Simulation summary

Crystal & Symmetry & System & Theory & Atomic volume [Å³/atom] \\
\hline
HfGe₂₄Si₁₁O₇₂ & #16 & - & DFT-r2SCAN & 15 \\
Sr₇BeTa₃₂O₈₈ & #5 & spin polarization neglected & DFT-r2SCAN & 13 \\
LiCo₂Ni₂ & #139 & - & DFT-r2SCAN & 11 \\
PdPt3Sc4O14 & Pmna & - & DFT-r2SCAN & 11 \\
Sc2S3 & P21/m & - & r2SCAN+rVV10 & 21 \\
Ba3ScRuAsO4 & P4/nmm & - & r2SCAN+rVV10 & 19 \\
Li₂ScO₂F & #59 & - & DFT-r2SCAN & 10 \\
Tl2SiSe3 & P-1 & - & r2SCAN+rVV10 & 29 \\
LaCu₃Al₄O₁₂ & #204 & - & DFT-r2SCAN & 9 \\
YScSe₃ & #70 & - & r2SCAN+rVV10 & 26 \\
MgCdSn2As4 & I-4 & - & r2SCAN+rVV10 & 28 \\
Ag₄Mg₈ZnAl₃Te₁₆ & #1 & - & DFT-r2SCAN & 32 \\
NaAlSiSe₄ & #82 & - & DFT-r2SCAN & 26 \\
PdTi39N40 & I4 & - & DFT-r2SCAN & 10 \\
TiTaBi & #129 & - & DFT-r2SCAN & 23 \\
Mg₃₅Mn₄GeO₄₀ & #8 & - & r2SCAN+U & 10 \\